First-principles data

PBEsol on rescaled r2SCAN geometries run on Rh (Fm-3m, no. 225), cleavage along a (111) plane doped with Zr at Rh sites, 1 Zr per 4 primitive in-plane unit cells (planar density 4.0 × 10¹⁴ cm⁻²), electrically neutral cell, fracture plane between layers initially 2.19 Å apart (remark: not checked against measurements; may be of another magnetic state) finished: relaxed W_sep (total for the two surfaces) = 4.76 J m-2
RPBE on rescaled r2SCAN geometries run on Ir (Fm-3m, no. 225), cleavage along a (111) plane doped with La at Ir sites, 1 La per 4 primitive in-plane unit cells (planar density 3.91 × 10¹⁴ cm⁻²), electrically neutral cell, fracture plane between layers initially 2.22 Å apart (remark: not checked against measurements; may be of another magnetic state) finished: relaxed W_sep (total for the two surfaces) = 1.843 J m-2
r2SCAN+rVV10 on r2SCAN geometries run on Cu (Fm-3m), cleavage through a sheet of Bi on Cu sites in the (111) plane, 9.04 Bi per nm² or 1 per 2 primitive cells of the plane, neutral cell, cut between atomic planes 2.06 Å apart (remark: not checked against measurements; the guests by themselves already part the crystal) finished: relaxed W_sep (total for the two surfaces) = 1.407 J m-2